| Crystal | System | Functional | Remark | Result |
|---|---|---|---|---|
| 4H-SiC(000-1), with one H on each top C atom | band of the C-H stretch of CH bonded to three Si (12 modes per cell), 1.0 nm² cell | rev-vdW-DF2 | - | ⟨d⟩ of the stretching bonds 1.112 Å |
| a-InGaZnO (In:Ga:Zn = 4:2:3) | O atom (bonded to 3 In and 1 Ga; 3.54 Å from the defect) at interstitial H (charge +1; as a hydroxyl; nearest metals Zn at 2.5 Å, Zn at 2.5 Å, In at 2.5 Å, Ga at 2.8 Å and Ga at 2.8 Å) | HSE06 on r2SCAN geometries | such values missed their lab check; a learned potential made the glass | NQCC C_Q for ¹⁷O -2.37 MHz |
| bare Ru(0001) | F atom (bonded to C, and to Ru of the surface) of intact adsorbed CH3F, coverage 0.99 per nm² | r2SCAN+rVV10 | - | internuclear distance of the fluorine-carbon bond 1.42 Å; adsorbate–surface F–Ru bond length 2.39 Å; height above the topmost non-hydrogen atom of the adsorbate-free surface 2.4 Å |
| diamond-cubic Ge | interstitial lithium (Li_i), using elemental reference phases for the atomic chemical potentials | r2SCAN with HSE06 band edges | an unsure finite-size correction; a lower state may be missing; not checked against measurements | formation energy with the Fermi level at midgap 0.02 eV; most stable charge state with the Fermi level at midgap 1 e |